compound & space group & system & method & remark & result \\
\hline
β-Si₃N₄ & P6₃/m & defect pair of a Si-on-N antisite and interstitial H, N sublattice position coordinated by 3 Si atoms, mean separation 1.73 Å, total spin magnetization 0 μB (charge state +2), 1 μB (charge state +1), metastable state of the +1 defect & HISS & one charge is never the lowest (negative U); the pair isn't bound at some charges; such values missed their lab check & E_rel (q = +2, from the q = +1 geometry) 1.62 eV; electron–phonon coupling strength (Huang–Rhys factor) in charge state +2, from the geometry of charge state +1 23; ħΩ (charge +2, +2/+1 configuration coordinate) 67 meV; E_rel (q = +1, from the q = +2 geometry) 1.15 eV; electron–phonon coupling strength (Huang–Rhys factor) in charge state +1, from the geometry of charge state +2 26; ħΩ (charge +1, +2/+1 configuration coordinate) 39 meV \\
β-Ga₂O₃ & - & defect pair of C at the O position and an O monovacancy, 3-fold Ga-coordinated O site (mean distance 1.91 Å) and 4-fold Ga-coordinated O site (mean distance 2.01 Å), total magnetic moment 1 μB for q = +1 and 0 μB for q = 0, metastable configuration for q = +1 & DD-r2SCAN & one charge is never the lowest (negative U); such values missed their lab check & E_rel (q = +1, from the q = 0 geometry) 1.30 eV; electron–phonon coupling strength (Huang–Rhys factor) in charge state +1, from the geometry of charge state 0 37; ħΩ (charge +1, +1/0 configuration coordinate) 30 meV; E_rel (q = 0, from the q = +1 geometry) 1.46 eV; electron–phonon coupling strength (Huang–Rhys factor) in charge state 0, from the geometry of charge state +1 36; ħΩ (charge 0, +1/0 configuration coordinate) 36 meV \\